Simulation summary

HSE06 at r2SCAN's lattice predicts that the Ti(Hf)-P(Si) complex in zircon-type HfSiO4 (charge -1, Cs symmetry) has an average P–O bond length over 4 bonds to the defect P of 1.535 angstrom.